Au₃MnS₄ (No. 121) / GGA-PBEsol / magnetic moment per atom 0.25 μ_B/atom
RuMo₃ (No. 10), lattice fixed to that of Mo₃Ag / HSE / calculated bandgap energy 0.00 eV [lab value: unstrained RuMo3 (phase not stated): band gap = 0 eV (a metal, no gap)]
CuSi2P3 (Imm2) / HSE / calculated bandgap energy 0.32 eV
RbNaIn2Br4 (P2/m) / MACE-MPA-0 (machine-learned potential) / formation enthalpy -1.27 eV per atom
chalcopyrite copper indium diselenide, [110] axis strained uniaxially by -0.8% / r2SCAN0 / calculated bandgap energy 1.60 eV [lab value: unstrained CuInSe2 (chalcopyrite, I-42d): band gap = 1.04 eV]
ZrCl₄ (zirconium tetrachloride) (No. 121), under an applied pressure of 2 GPa / LDA / minimum optical phonon frequency ω_min at the Γ point (imaginary modes negative) 82.29 cm⁻¹
Nb₃W₂TiC₃ (No. 146) / r2SCAN+SOC / calculated bandgap energy 0.00 eV
Zn3Au4Sn (Im-3m) / r²SCAN / formation enthalpy -0.05 eV per atom